Calculated properties

compound, symmetry, case, functional, remark, photon energy at which absorption reaches 1 per μm with spin-orbit coupling [eV]
BaGeO6Te, No. 188, "gap: HSE06, wavelength: 589, thickness: 500", "r2SCAN with spin-orbit coupling, by independent particles and with the shift to HSE06's gap, where absorption reaches 1 per μm", "by direct transitions alone, 0.61 eV above the indirect gap", 5.56
BiS6Sb3, No. 11, "gap: HSE06, wavelength: 589, thickness: 500", "r2SCAN with spin-orbit coupling, by independent particles and with the shift to HSE06's gap, where absorption reaches 1 per μm", "by direct transitions alone, 0.26 eV above the indirect gap", 1.53
Pb4(CO3)Br6·H2O, No. 11, "gap: HSE06, wavelength: 589, thickness: 500", "r2SCAN with spin-orbit coupling, by independent particles and with the shift to HSE06's gap, where absorption reaches 1 per μm", -, 3.33